Simulation summary

## Fm-3m Mg2Si(110) on I-42d AgAlTe2(101)
r2SCAN+rVV10 with HSE06 band edges results
valence band offset of Mg<sub>2</sub>Si with respect to AgAlTe<sub>2</sub>: 0.64 eV
conduction band offset of Mg<sub>2</sub>Si with respect to AgAlTe<sub>2</sub>: -0.79 eV

## Ge<sub>4</sub>As<sub>2</sub>Te<sub>7</sub>(0001)/cubic ZrO<sub>2</sub>(111) heterojunction
r2SCAN+rVV10 with HSE06 band edges results
valence band offset of Ge<sub>4</sub>As<sub>2</sub>Te<sub>7</sub> with respect to ZrO<sub>2</sub>: 3.22 eV
conduction band offset of Ge<sub>4</sub>As<sub>2</sub>Te<sub>7</sub> with respect to ZrO<sub>2</sub>: -1.61 eV

## P-3m1 Ge2Sb2Te5(0001) on P63/mmc MoSe2(0001)
r2SCAN+rVV10 with HSE06 band edges results
valence band offset of Ge<sub>2</sub>Sb<sub>2</sub>Te<sub>5</sub> with respect to MoSe<sub>2</sub>: 0.54 eV
conduction band offset of Ge<sub>2</sub>Sb<sub>2</sub>Te<sub>5</sub> with respect to MoSe<sub>2</sub>: -0.53 eV

## AlNbO<sub>4</sub>(20-1)/trigonal Si<sub>3</sub>N<sub>4</sub>(10-10) heterojunction
r2SCAN+rVV10 with HSE06 band edges results
valence band offset of AlNbO<sub>4</sub> with respect to Si<sub>3</sub>N<sub>4</sub>: -1.31 eV
conduction band offset of AlNbO<sub>4</sub> with respect to Si<sub>3</sub>N<sub>4</sub>: -2.34 eV

## Pb<sub>3</sub>O<sub>4</sub>(100)/Sc<sub>2</sub>O<sub>3</sub>(100) heterojunction
r2SCAN+rVV10 with HSE06 band edges results
valence band offset of Pb<sub>3</sub>O<sub>4</sub> with respect to Sc<sub>2</sub>O<sub>3</sub>: 0.76 eV
conduction band offset of Pb<sub>3</sub>O<sub>4</sub> with respect to Sc<sub>2</sub>O<sub>3</sub>: -3.18 eV

## BeTe(110)/CdSnP<sub>2</sub>(110) heterojunction, lattice match 4
HSE06 results
remark: this method missed its lab check
valence band offset of BeTe with respect to CdSnP<sub>2</sub>: -0.02 eV
conduction band offset of BeTe with respect to CdSnP<sub>2</sub>: 1.16 eV

## P42/mnm FeF2(101) on P42/mnm TiO2(100)
r2SCAN+rVV10 with HSE06 band edges results
valence band offset of FeF<sub>2</sub> with respect to TiO<sub>2</sub>: 1.28 eV
conduction band offset of FeF<sub>2</sub> with respect to TiO<sub>2</sub>: 1.62 eV

## P63/mmc WSe2(0001) on R-3c Ga2O3(0001)
r2SCAN+rVV10 with HSE06 band edges results
valence band offset of WSe<sub>2</sub> with respect to Ga<sub>2</sub>O<sub>3</sub>: 2.14 eV
conduction band offset of WSe<sub>2</sub> with respect to Ga<sub>2</sub>O<sub>3</sub>: -1.08 eV

## Ia-3 Dy2O3(110) on P-43m Cu3NbS4(110)
r2SCAN+rVV10 with HSE06 band edges results
remark: 4f levels left out
valence band offset of Dy<sub>2</sub>O<sub>3</sub> with respect to Cu<sub>3</sub>NbS<sub>4</sub>: -2.08 eV
conduction band offset of Dy<sub>2</sub>O<sub>3</sub> with respect to Cu<sub>3</sub>NbS<sub>4</sub>: 0.84 eV

## InGaAs<sub>2</sub>(100) [zincblende (110)]/CdGeAs<sub>2</sub>(110) heterojunction
r2SCAN+rVV10 with dielectric-dependent hybrid r2SCAN band edges results
remark: not checked against measurements
valence band offset of InGaAs<sub>2</sub> with respect to CdGeAs<sub>2</sub>: 0.04 eV
conduction band offset of InGaAs<sub>2</sub> with respect to CdGeAs<sub>2</sub>: 0.18 eV

## AlP(110)/La<sub>2</sub>Hf<sub>2</sub>O<sub>7</sub>(110) heterojunction
r2SCAN+rVV10 with HSE06 band edges results
valence band offset of AlP with respect to La<sub>2</sub>Hf<sub>2</sub>O<sub>7</sub>: 2.17 eV
conduction band offset of AlP with respect to La<sub>2</sub>Hf<sub>2</sub>O<sub>7</sub>: -1.47 eV

## TiS<sub>3</sub>(001)/KH(110) heterojunction
r2SCAN+rVV10 with HSE06 band edges results
valence band offset of TiS<sub>3</sub> with respect to KH: -0.13 eV
conduction band offset of TiS<sub>3</sub> with respect to KH: -3.55 eV